DFT results

TaMoN2 [P-3m1], (10-10) surface, 9.9 Å film
functional: r²SCAN
electronic density of states near the Fermi level (within about 0.2 eV): 0.366 states/eV per atom

C2 Hf1 N4 Ru1 Ti4 [C2]
functional: GGA-PBE
remark: doubtful
electronic density of states near the Fermi level (within about 0.4 eV): 0.524 states/eV per atom